Computed values

formula & symmetry & functional & calculated band gap [eV] \\
\hline
VP2 & C2/m & HSE06 & 0.00 \\
ZnGaON & P3m1 & HSE06 & 2.36 \\
ZnBe2Te3 & Imm2 & HSE06 & 2.64 \\
Ca2ZnSb2O8 & C2/m & HSE06 & 3.92 \\